crystal	space group	case	functional	remark	result
ferroelectric orthorhombic hafnia	-	vacancy on the Hf sublattice neighboring a F substitutional on O	PBE0	F_O–v_Hf(-5) may not be converged; F_O–v_Hf can rearrange into a lower defect; v_Hf(-4) may not be converged; v_Hf can rearrange into a lower defect	binding energy of the complex (positive means attraction) for F_O⁻ + V_Hf⁴⁻ ⇌ (F_O-V_Hf)⁵⁻ 0.63 eV
La2MoO5	I4/m	(101) surface, ending in O over LaO, from the bulk band edges	HSE06	-	electron affinity χ 3.1 eV
N-Nb2O5	C2/m	(001) surface, ending in 3 O over O, 3 O and 4 Nb	r²SCAN	-	γ_surf 0.6 J/m^2
lithium thallium oxide Li5TlO4	P4_2/nmc, no. 137	O interstitial	r2SCAN with HSE06 band edges	-	ZPL of the conduction-band-to-defect transition (initial charge state +1) 2.08 eV; structural relaxation energy after a defect of charge +1 captures an electron 1.42 eV; mean energy of the phonons coupled to electron capture by a center of charge +1 79 meV; classical ΔEb for nonradiative electron capture at charge +1 0.08 eV
Sc-Ni-Al compound ScNiAl2	Cmcm, no. 63	(010) facet, top layer Sc, then 2 Al	r²SCAN	-	electron work function 3.2 eV
nowackiite (Cu6Zn3As4S12)	-	(10-11) facet, top layer S, then Cu and Zn, from the bulk band edges	r²SCAN	-	electron affinity χ 5.0 eV
Sc3IrAg2	Cmmm	(010) surface, ending in Sc2IrAg over Sc2Ag2	r²SCAN	-	γ_surf 1.4 J/m^2
Ti8Al4CN3	P-3m1, no. 164	(10-10) facet, top layer 2 Al (out of Ti4Al2), then 4 Ti (out of Ti4Al2) and CN3	r²SCAN	-	γ_surf 1.9 J/m^2